Computed values

| crystal | symmetry | case | experiment | theory | remark | result |
|---|---|---|---|---|---|---|
| AuHgGe8 | C222 | - | - | AM05 | - | computed Eg 0.0 eV |
| MnBr2 | C2/m | - | - | rev-vdW-DF2 | - | minimum first-shell coordination distance d_min of Mn 2.674 Å; longest Mn–neighbour distance in the first coordination sphere 2.684 Å |
| ordered PtNiGe0.5Si1.5 | P4mm, #99 | +2% biaxial strain in the (001) plane, other dimensions held | - | PET-OMat-S (machine-learned potential) | - | E_strain 9.817 meV atom⁻¹; average in-plane stress (σxx + σyy)/2 (tensile > 0) 5.420 GPa |
| MoGeSi | Cmcm | +2.25% shear strain between [100] and [010] | - | GGA-PBEsol | - | density of states within about 0.2 eV of the Fermi energy 0.126 states/eV per atom; E_strain 3.925 meV atom⁻¹; σ_shear 3.963 GPa |
| ordered CdS0.25Se0.25Te0.5 | P3m1, #156 | +2% uniaxial strain along [0001] | - | GGA-PBEsol | - | cell length a 4.376 Å; unit cell dimension c 14.68 Å; ρ 5.565 g/cm³; mean nearest-neighbor separation 2.667 Å; minimum first-shell coordination distance d_min of Cd 2.534 Å; longest Cd–neighbour distance in the first coordination sphere 2.834 Å |
| Ba2BiNbO6 | P4/mmm | - | - | MACE-MPA-0 (machine-learned potential) | - | G_Hill 49.58 GPa; VRH Young's modulus 128.6 GPa; second-order elastic constant C11 215.7 GPa; second-order elastic constant C12 53.24 GPa; second-order elastic constant C13 51.00 GPa; second-order elastic constant C33 209.9 GPa |
| Nb3VC2 | P3m1 | +3.6% shear strain between [0001] and [11-20] | - | r²SCAN | without LO-TO splitting | highest-frequency Γ mode without LO–TO splitting 639 cm-1 |
| BaCo2AsPO8 | R3, #146 | -2% biaxial strain in the (0001) plane | - | GGA-PBE | - | atomic volume 13 Å³ per atom |
| Sc5GaN6 | P-6m2 | - | - | GGA-PBEsol | - | lowest ω_opt(Γ) (< 0 if imaginary) 126.5 cm-1; average high-frequency dielectric constant 7.698; static refractive index n(0) averaged over directions 2.775 |
| TaNb | Pm-3m | - | - | MACE-MPA-0 (machine-learned potential) | without LO-TO splitting | highest-frequency Γ mode without LO–TO splitting 182 cm-1 |
| Mg2SbBr | P-6m2, #187 | - | - | GGA-PBEsol | doubtful: the gap is so narrow that the bands may be inverted | electron effective mass 0.18 mₑ |
| ordered Ge0.875Si0.125 | Cmm2, #35 | - | - | GFN1-xTB (tight binding) | - | computed Eg 0.0 eV |
| ordered Cd0.5Zn0.5S | P3m1, #156 | -0.5% biaxial strain in the (0001) plane | - | Stillinger-Weber (force field) | - | E_strain 0.540 meV atom⁻¹; average in-plane stress (σxx + σyy)/2 (tensile > 0) -0.786 GPa |
| Ba2ZrSnSe6 | P4/mmm, #123 | - | - | GGA-PBE | - | density of states within about 0.2 eV of the Fermi energy 0.405 states/eV per atom |
| Pt3PdGeSi3 | Pm, #6 | -3.6% uniaxial strain along [010], other dimensions held | - | GGA-PBEsol | - | density of states within about 0.2 eV of the Fermi energy 0.239 states/eV per atom; E_strain 15.69 meV atom⁻¹; uniaxial stress (tension positive) -9.286 GPa |
| iron monoboride | Pnma, #62 | +2.4% uniaxial strain along [010] | unstrained FeB (FeB type, Pnma): saturation moment per atom 0.56 μB (bulk magnetic measurements) | WC | - | magnetic moment 0.5 μB/atom |
| Hf2CN | P4/mmm, #123 | - | - | GGA-PBEsol | - | density of states within about 0.4 eV of the Fermi energy 0.214 states/eV per atom; ΔE relative to the R-3m configuration -3.063 meV atom⁻¹ |
| ordered BaZr0.5Ti0.5O3 | Amm2, #38 | +3% biaxial strain in the (001) plane, other dimensions held | - | GGA-PBEsol | - | hole eff. mass (directional harmonic avg.) 1.315 mₑ; average in-plane stress (σxx + σyy)/2 (tensile > 0) 9.287 GPa |
| CSi3 | Cmcm | - | - | r²SCAN | - | density of states within about 0.2 eV of the Fermi energy 0.078 states/eV per atom; G_Hill 98.20 GPa; VRH Young's modulus 236.7 GPa; Poisson's ratio (Voigt–Reuss–Hill average) 0.205; theoretical Vickers hardness (Hv, empirical model) 14.83 GPa; polycrystalline P-wave velocity 9.922 km/s |
| lanthanum scandate | I4/mcm, #140 | - | - | GGA-PBEsol | - | formation energy -3.6 eV atom⁻¹ |
| ordered In0.5Sc0.5N | P3m1, #156 | P3m1 order with 38% unlike pairs | - | LDA | - | configurational energy relative to the ordered P3m1 structure containing 25% unlike pairs 11.20 meV atom⁻¹ |
| CoMg | P-6m2, #187 | - | - | optB86b-vdW | - | density of states within about 0.2 eV of the Fermi energy 1.338 states/eV per atom; mean carrier speed at the Fermi energy 2.385 10⁵ m/s; spin polarization near the Fermi level -64.08 %; maximum local spin moment 1.297 μB |
| Rb4NCl | C2/m | - | - | PET-OMat-S (machine-learned potential) | doubtful: it relaxed to a cell whose proportions differ from the given one's by over 8% | lowest ω_opt(Γ) (< 0 if imaginary) 39.88 cm-1 |
| NbSe2Br2 | C2/m | +1.2% biaxial strain in the (001) plane | - | PBE+D3(BJ) | - | lowest ω_opt(Γ) (< 0 if imaginary) 55.47 cm-1 |